Computed values

Ni7LaO12 [Im-3], at 6 GPa by HSE06 -> highest spin moment of any atom 1.110 μB